Simulation summary

tetragonal RhCo$_2$Fe [I$\bar{4}$m2], on the lattice of FeIr2Rh; DFT (PBEsol); average DOS within approximately ±0.2 eV of the Fermi level: 1.284 states/eV per atom; average Fermi velocity: 2.483 10⁵ m/s; DOS spin polarization near E$_F$: -61.00 %; maximum local spin moment: 2.847 μ_B; magnetocrystalline anisotropy energy (MAE, easy axis positive): 0.002 meV atom⁻¹; magnetocrystalline anisotropy energy density (positive for an easy axis): 0.028 MJ/m³
Cr8InGa [P4/m], +1.5% shear strain between [110] and [001]; MS-B86bl; average DOS within approximately ±0.2 eV of the Fermi level: 0.109 states/eV per atom; maximum local spin moment: 1.954 μ_B
Nb2Ru5 [R-3m]; DFT (r2SCAN); average DOS within approximately ±0.2 eV of the Fermi level: 1.230 states/eV per atom
Ag2Au6BiSb [C2]; OFR2; average DOS within approximately ±0.2 eV of the Fermi level: 0.367 states/eV per atom
cubic CoTa [Pm$\bar{3}$m], -3% biaxial strain in the (001) plane; SOGGA (remark: not the ground state); average DOS within approximately ±0.2 eV of the Fermi level: 1.285 states/eV per atom; average Fermi velocity: 3.483 10⁵ m/s; DOS spin polarization near E$_F$: -9.63 %; maximum local spin moment: 0.826 μ_B; local orbital moment on the most magnetic species: 0.069 μ_B; energy relative to the unstrained structure: -6.139 meV atom⁻¹
hexagonal TiS [P$\bar{6}$m2], +2.4% biaxial strain in the (11-20) plane, other dimensions held; MVS; average DOS within approximately ±0.2 eV of the Fermi level: 0.160 states/eV per atom; average Fermi velocity: 2.323 10⁵ m/s
orthorhombic InAu$_4$Sb$_3$ [Cmmm], +1.5% biaxial strain in the (010) plane; DFT (r2SCAN); average DOS within approximately ±0.2 eV of the Fermi level: 0.437 states/eV per atom; energy relative to the unstrained structure: 5.760 meV atom⁻¹; mean in-plane stress (negative in compression): 2.542 GPa
Ti3NiTe6 [R-3]; DFT-LDA; average DOS within approximately ±0.2 eV of the Fermi level: 0.573 states/eV per atom
cubic AuMgSb [F$\bar{4}$3m], +1% biaxial strain in the (001) plane; DFT (r2SCAN); average DOS within approximately ±0.2 eV of the Fermi level: 0.140 states/eV per atom; energy relative to the unstrained structure: 1.285 meV atom⁻¹; mean in-plane stress (negative in compression): 0.864 GPa
NiAs-type NbS [P63/mmc], at 2.5 GPa; LDA (VWN); average DOS within approximately ±0.2 eV of the Fermi level: 0.676 states/eV per atom; average Fermi velocity: 5.120 10⁵ m/s
rutile MoO$_2$ [P4$_2$/mnm], -1.5% biaxial strain in the (110) plane; DFT (r2SCAN); average DOS within approximately ±0.2 eV of the Fermi level: 0.211 states/eV per atom; DOS spin polarization near E$_F$: 99.99 %; maximum local spin moment: 1.386 μ_B; energy relative to the unstrained structure: 10.57 meV atom⁻¹; mean in-plane stress (negative in compression): -10.19 GPa
orthorhombic Al$_3$PtTi$_2$ [Cmmm], +1.5% shear strain between [100] and [010]; DFT (r2SCAN); average DOS within approximately ±0.2 eV of the Fermi level: 0.613 states/eV per atom; energy relative to the unstrained structure: 1.099 meV atom⁻¹; shear component of the stress tensor: 1.533 GPa
monoclinic Co$_2$Sc$_2$Mg$_3$ [C2/m], -1.6% uniaxial strain along [001]; OFR2; average DOS within approximately ±0.2 eV of the Fermi level: 0.634 states/eV per atom
monoclinic Sn$_6$AgNi$_2$ [C2/m], +0.75% biaxial strain in the (001) plane; DFT (r2SCAN); average DOS within approximately ±0.2 eV of the Fermi level: 0.441 states/eV per atom; energy relative to the unstrained structure: 0.419 meV atom⁻¹; mean in-plane stress (negative in compression): 0.453 GPa
tetragonal ZrHf$_2$Ge$_2$ [P4/mbm], on the lattice of Hf2VGe2; DFT (r2SCAN); average DOS within approximately ±0.2 eV of the Fermi level: 0.670 states/eV per atom; VRH shear modulus G: 117.1 GPa; isotropic Young's modulus in the Voigt–Reuss–Hill (VRH) scheme: 295.1 GPa; elastic stiffness coefficient c$_{11}$: 405.1 GPa; elastic stiffness coefficient c$_{12}$: 142.0 GPa; elastic stiffness coefficient c$_{13}$: 129.0 GPa
Sn2N2Se [P63/mmc]; BEEF-vdW; average DOS within approximately ±0.2 eV of the Fermi level: 0.248 states/eV per atom
D022 NbPd3 [I4/mmm], +3% biaxial strain in the (110) plane; TPSS; average DOS within approximately ±0.2 eV of the Fermi level: 0.493 states/eV per atom; average Fermi velocity: 4.426 10⁵ m/s
V5Ir [Cmmm], at 8 GPa; DFT-LDA; average DOS within approximately ±0.2 eV of the Fermi level: 0.767 states/eV per atom
orthorhombic InNi$_4$Au [Cmmm]; DFT (PBEsol); average DOS within approximately ±0.2 eV of the Fermi level: 1.260 states/eV per atom; VRH shear modulus G: 53.17 GPa; isotropic Young's modulus in the Voigt–Reuss–Hill (VRH) scheme: 145.5 GPa; Poisson's ratio (Voigt–Reuss–Hill average): 0.368; longitudinal wave velocity of the polycrystalline aggregate: 4.662 km s⁻¹; polycrystalline transverse sound velocity: 2.129 km s⁻¹
Mn4N [Pm-3m], +3% biaxial strain in the (110) plane; hybrid DFT (HSE06); average DOS within approximately ±0.2 eV of the Fermi level: 0.456 states/eV per atom; DOS spin polarization near E$_F$: -40.21 %; maximum local spin moment: 3.965 μ_B; vs measured: unstrained Mn4N (Pm-3m): ordered moment = 3.7 μB (for Mn, 300 K, corner Mn site, neutron diffraction)
orthorhombic CuCoY$_4$S$_2$ [Amm2], -3% biaxial strain in the (001) plane; TM; average DOS within approximately ±0.2 eV of the Fermi level: 0.678 states/eV per atom
CoGe2 [I4/mmm]; DFT (PBEsol); average DOS within approximately ±0.2 eV of the Fermi level: 0.577 states/eV per atom; average Fermi velocity: 4.932 10⁵ m/s; VRH shear modulus G: 30.91 GPa; isotropic Young's modulus in the Voigt–Reuss–Hill (VRH) scheme: 86.17 GPa; relative energy vs. the I4/mcm polymorph: 324.3 meV atom⁻¹; Poisson's ratio (Voigt–Reuss–Hill average): 0.394
monoclinic V$_2$OF$_5$ [C2], -3.6% biaxial strain in the (001) plane; DFT (PBEsol); average DOS within approximately ±0.2 eV of the Fermi level: 0.544 states/eV per atom; DOS spin polarization near E$_F$: 100 %; energy relative to the unstrained structure: 3.822 meV atom⁻¹; mean in-plane stress (negative in compression): -1.291 GPa
tetragonal Al$_3$PtNi$_4$ [P4/mmm]; DFT (PBEsol); average DOS within approximately ±0.2 eV of the Fermi level: 0.434 states/eV per atom
tetragonal FeNi$_3$ [I4/mmm], on the lattice of Ni3Al; DFT (r2SCAN) (remark: doubtful: the average over energy may be far from the value at the Fermi level itself, and can even change the other way); average DOS within approximately ±0.2 eV of the Fermi level: 0.884 states/eV per atom
monoclinic MnCr$_2$ [C2/m], -3% biaxial strain in the (010) plane; DFT (r2SCAN); average DOS within approximately ±0.2 eV of the Fermi level: 1.087 states/eV per atom; energy relative to the unstrained structure: 37.04 meV atom⁻¹; mean in-plane stress (negative in compression): -18.43 GPa
GeSi7C2 [Imm2]; GFN1-xTB (tight binding); average DOS within approximately ±0.2 eV of the Fermi level: 0.064 states/eV per atom
tetragonal In$_5$Zr$_4$Zn [P4/mmm]; DFT (r2SCAN); average DOS within approximately ±0.2 eV of the Fermi level: 0.562 states/eV per atom
tetragonal Nb$_4$TiC$_4$ [I4/m], +1% uniaxial strain along [110]; TPSS; average DOS within approximately ±0.2 eV of the Fermi level: 0.477 states/eV per atom
monoclinic Zn$_6$AgRuSr$_2$ [C2/m]; HSE12s; average DOS within approximately ±0.2 eV of the Fermi level: 0.341 states/eV per atom
tetragonal CoRuSc$_4$ [I422], at 8 GPa; DFT-LDA; average DOS within approximately ±0.2 eV of the Fermi level: 1.049 states/eV per atom
tetragonal Au$_2$InSb [P4/mmm], +1% uniaxial strain along [100], other dimensions held; DFT (r2SCAN); average DOS within approximately ±0.2 eV of the Fermi level: 0.377 states/eV per atom; average Fermi velocity: 11.02 10⁵ m/s; energy relative to the unstrained structure: 0.879 meV atom⁻¹; σ$_{uniaxial}$ (tensile > 0): 1.138 GPa